DFT results

With PET-OMat-S (machine-learned potential), we obtain for CHf₂N₂Zr (I4mm, #107) a compression modulus of 241 GPa. Calculations on Sc5InN6 (Pmmm) with PBEsol yield a compression modulus of 207 GPa. With PBEsol, we obtain for Ca₂RhNiGe₂ (calcium rhodium nickel germanide) (P-4m2, #115) a compression modulus of 63 GPa. Calculations on Ti4Si3Ge (C2/m) with PET-MAD-S 1.6 (machine-learned potential) yield a compression modulus of 126 GPa.